First-principles data

formula, system, theory, result
Nb2I10 in the solid state, "molecular solid, P-1, 1 f.u. per primitive cell", rev-vdW-DF2, dens. 5.324 g/cm³
ZrO2 with the monoclinic P21/c structure and 6.25% cationic substitution by Ce, "Zr30Ce2O64 SQS supercell, one configuration, matched to the polar phase's (111) plane at +1% biaxial strain, own lowest-energy orientation", r2SCAN+rVV10, mass per unit volume 6.172 g/cm³; effective infrared-active mode frequency 331 cm⁻¹